cubic ZnTe (zinc telluride) in F4̄3m, cubic, aluminum substituting for zinc, N_defect = 1e20 cm^-3, charge state +1, free-carrier scattering omitted | HSE06 (partly with r2SCAN force constants) + T-matrix and Boltzmann transport (remark: the same calculation in r2SCAN missed its lab check on dopants that give free carriers; the defect's scattering is probably a little low) | mean phonon-defect scattering rate τ⁻¹ at a frequency of 0.5 THz 0.023 ns⁻¹ | mean phonon-defect scattering rate τ⁻¹ at a frequency of 1 THz 0.56 ns⁻¹ | mean phonon-defect scattering rate τ⁻¹ at a frequency of 1.5 THz 7.9 ns⁻¹ | mean phonon-defect scattering rate τ⁻¹ at a frequency of 2 THz 31 ns⁻¹
wurtzite beryllium oxide, antimony substituting for beryllium, N_defect = 1e20 cm^-3, charge state +3, free-carrier scattering omitted | r2SCAN + T-matrix and Boltzmann transport (remark: this method missed its lab check on dopants that give free carriers; the defect's scattering is probably a little low; its structure depends on the supercell's size) | mean phonon-defect scattering rate τ⁻¹ at a frequency of 3 THz 44 ns⁻¹ | mean phonon-defect scattering rate τ⁻¹ at a frequency of 4 THz 700 ns⁻¹ | mean phonon-defect scattering rate τ⁻¹ at a frequency of 6 THz 150 ns⁻¹ | mean phonon-defect scattering rate τ⁻¹ at a frequency of 8 THz 150 ns⁻¹ | mean phonon-defect scattering rate τ⁻¹ at a frequency of 12 THz 190 ns⁻¹ | mean phonon-defect scattering rate τ⁻¹ at a frequency of 16 THz 200 ns⁻¹
4H-silicon carbide in P6₃mc, hexagonal, ruthenium substituting for carbon, 4H, C(k) site, neutral charge state, defect concentration 1×10²⁰ cm⁻³ | HSE06 (partly with r2SCAN force constants) + T-matrix and Boltzmann transport (remark: the same calculation in r2SCAN missed its lab check; from a small supercell, whose images affect the defect strongly; rough, as it relaxed to another structure than r2SCAN's; that move may be an artifact of one k-point) | mean phonon-defect scattering rate τ⁻¹ at a frequency of 2 THz 1.6 ns⁻¹ | mean phonon-defect scattering rate τ⁻¹ at a frequency of 3 THz 48 ns⁻¹ | mean phonon-defect scattering rate τ⁻¹ at a frequency of 4 THz 170 ns⁻¹ | mean phonon-defect scattering rate τ⁻¹ at a frequency of 6 THz 140 ns⁻¹ | mean phonon-defect scattering rate τ⁻¹ at a frequency of 8 THz 150 ns⁻¹ | mean phonon-defect scattering rate τ⁻¹ at a frequency of 12 THz 180 ns⁻¹
rhombohedral ZnInGaO₄ (indium gallium zinc oxide) in R3m, rhombohedral, chromium substituting for gallium, ordered cell, 1 × 10²⁰ defects per cm³, each with charge +1 and 2 unpaired electrons, no phonon scattering by free carriers | PBEsol (partly with r2SCAN force constants) + T-matrix and Boltzmann transport (remark: the same calculation in r2SCAN missed its lab check on dopants that give free carriers; the defect's scattering is probably a little low; leaves out scattering by the defect's spin or reorientation; the real, disordered material conducts heat much less well) | mean phonon-defect scattering rate τ⁻¹ at a frequency of 0.5 THz 0.0053 ns⁻¹
alpha-alumina, hafnium substituting for aluminum, N_defect = 1e20 cm^-3, charge state -1, free-carrier scattering omitted | r2SCAN + T-matrix and Boltzmann transport (remark: this method missed its lab check on dopants that give free carriers; the defect's scattering is probably a little low) | mean phonon-defect scattering rate τ⁻¹ at a frequency of 2 THz 6.8 ns⁻¹ | mean phonon-defect scattering rate τ⁻¹ at a frequency of 3 THz 160 ns⁻¹ | mean phonon-defect scattering rate τ⁻¹ at a frequency of 4 THz 510 ns⁻¹ | mean phonon-defect scattering rate τ⁻¹ at a frequency of 6 THz 180 ns⁻¹ | mean phonon-defect scattering rate τ⁻¹ at a frequency of 8 THz 200 ns⁻¹ | mean phonon-defect scattering rate τ⁻¹ at a frequency of 12 THz 210 ns⁻¹
C in Fd-3m, interstitial Cu, neutral, 1 unpaired electron, 1e20 defects/cm³ | PBEsol (partly with r2SCAN force constants) + T-matrix and Boltzmann transport (remark: the same calculation in r2SCAN missed its lab check; leaves out scattering by the defect's spin or reorientation; rough, as its electronic state depends on the k-points; the force constants are rough) | mean phonon-defect scattering rate τ⁻¹ at a frequency of 4 THz 7.5 ns⁻¹ | mean phonon-defect scattering rate τ⁻¹ at a frequency of 6 THz 380 ns⁻¹ | mean phonon-defect scattering rate τ⁻¹ at a frequency of 8 THz 230 ns⁻¹ | mean phonon-defect scattering rate τ⁻¹ at a frequency of 12 THz 130 ns⁻¹ | mean phonon-defect scattering rate τ⁻¹ at a frequency of 16 THz 190 ns⁻¹ | mean phonon-defect scattering rate τ⁻¹ at a frequency of 24 THz 170 ns⁻¹
corundum-type gallium oxide, iron substituting for gallium, defect charge +2, spin moment 3 μB, concentration 1·10²⁰ cm⁻³, neglecting scattering by free electrons and holes | r2SCAN + T-matrix and Boltzmann transport (remark: this method missed its lab check on dopants that give free carriers; the defect's scattering is probably a little low; leaves out scattering by the defect's spin or reorientation) | mean phonon-defect scattering rate τ⁻¹ at a frequency of 1.5 THz 1.5 ns⁻¹ | mean phonon-defect scattering rate τ⁻¹ at a frequency of 2 THz 5.9 ns⁻¹ | mean phonon-defect scattering rate τ⁻¹ at a frequency of 3 THz 67 ns⁻¹ | mean phonon-defect scattering rate τ⁻¹ at a frequency of 4 THz 74 ns⁻¹ | mean phonon-defect scattering rate τ⁻¹ at a frequency of 6 THz 81 ns⁻¹ | mean phonon-defect scattering rate τ⁻¹ at a frequency of 8 THz 110 ns⁻¹
wurtzite aluminum nitride in P6₃mc, hexagonal, interstitial chromium, defect charge +3, spin moment 3 μB, concentration 1·10²⁰ cm⁻³, neglecting scattering by free electrons and holes | r2SCAN + T-matrix and Boltzmann transport (remark: this method missed its lab check on dopants that give free carriers; the defect's scattering is probably a little low; leaves out scattering by the defect's spin or reorientation) | mean phonon-defect scattering rate τ⁻¹ at a frequency of 2 THz 0.94 ns⁻¹ | mean phonon-defect scattering rate τ⁻¹ at a frequency of 3 THz 6.7 ns⁻¹ | mean phonon-defect scattering rate τ⁻¹ at a frequency of 4 THz 64 ns⁻¹ | mean phonon-defect scattering rate τ⁻¹ at a frequency of 6 THz 110 ns⁻¹ | mean phonon-defect scattering rate τ⁻¹ at a frequency of 8 THz 170 ns⁻¹ | mean phonon-defect scattering rate τ⁻¹ at a frequency of 12 THz 230 ns⁻¹
zinc-blende Ge₀.₅Si₀.₅, interstitial platinum, ordered structure, neutral charge state, defect concentration 1×10²⁰ cm⁻³ | PBEsol (partly with r2SCAN force constants) + T-matrix and Boltzmann transport (remark: the same calculation in r2SCAN missed its lab check; from a small supercell, whose images affect the defect strongly; the real, disordered material conducts heat much less well; rough, as an atom is too loosely held to be harmonic) | mean phonon-defect scattering rate τ⁻¹ at a frequency of 0.5 THz 0.14 ns⁻¹ | mean phonon-defect scattering rate τ⁻¹ at a frequency of 1 THz 5.0 ns⁻¹ | mean phonon-defect scattering rate τ⁻¹ at a frequency of 1.5 THz 77 ns⁻¹ | mean phonon-defect scattering rate τ⁻¹ at a frequency of 2 THz 140 ns⁻¹ | mean phonon-defect scattering rate τ⁻¹ at a frequency of 3 THz 99 ns⁻¹ | mean phonon-defect scattering rate τ⁻¹ at a frequency of 4 THz 110 ns⁻¹